Na5AuSb2 in R-3m / r2SCAN with spin–orbit coupling / r2SCAN gap with the coupling 0.29 eV
diaspore-type ScO(OH) / r2SCAN with spin–orbit coupling / r2SCAN gap with the coupling 5.22 eV
RbPa2SbS8 in Cm / r2SCAN with spin–orbit coupling / r2SCAN gap with the coupling 0.95 eV
KUSiO5(OH) in P21 / r2SCAN with spin–orbit coupling / r2SCAN gap with the coupling 2.15 eV
Cd2ZnTeO6 in R3 / r2SCAN with spin–orbit coupling / r2SCAN gap with the coupling 1.58 eV
LaWO4Br in C2/m / r2SCAN with spin–orbit coupling / r2SCAN gap with the coupling 2.96 eV
BaSrAgSb in F-43m / r2SCAN with spin–orbit coupling / r2SCAN gap with the coupling 0.36 eV
Sr2NpO5(OH) in P1 / r2SCAN with spin–orbit coupling / r2SCAN gap with the coupling 1.11 eV